As measured, AlN (P63mc) has an ionisation energy of 9.5 eV (air-exposed epitaxial film, unchanged after sputter and anneal, synchrotron ARUPS). vdW-DF-cx gives wurtzite AlN (11-20) (P63mc, #186) (9.4 Å film) an ionization potential (IP) of 5.9 eV.